Simulation summary

Formula & Symmetry & Case & expt. & Functional & Calculated smallest direct gap [eV] \\
\hline
Ba3ZrHf2O9 & P4/mmm & +1.5% uniaxial strain along [001] & - & HSE06@PBE & 5.411 \\
AlSb & F-43m & - & smallest direct gap 2.22 eV (300 K) & GW (G₀W₀@PBE) & 1.990 \\
In$_{2}$GaAl$_{3}$N$_{6}$ & P31m & [0001] axis strained uniaxially by -1.2% & - & DFT-PBE & 1.508 \\
Cd$_{5}$S$_{2}$Se$_{2}$Te & I-4m2 & - & - & DFT-PBE & 0.419 \\